Simulation summary

* intermetallic Cu₅Au in Cm, 197Au Mössbauer parameters: r²SCAN quadrupolar splitting for Au -1.01 mm/s, principal EFG component Vzz at the Au site -9.22 ×10²¹ V/m², η of the EFG at Au 0.44
* CeH₂CP₂O₆ in C2/m, temperature: 600 K: r2SCAN+U heat-capacity-weighted anharmonic linewidth-to-frequency ratio in percent 3.3
* S3 Sn4 Te1 in Pm: HSE06 + spin-orbit coupling intrinsic conductivity per unit relaxation time (σ/τ) at T = 300 K 6.4e-06 ×10¹⁸ per Ω m s
* lithium strontium osmium oxide Li₂SrOs₂O₇ in I4/mmm: r²SCAN TMF 961 K, Curie-Weiss temperature θCW -834 K, magnon band width 235 meV, maximum spin wave speed c_max 95 km s⁻¹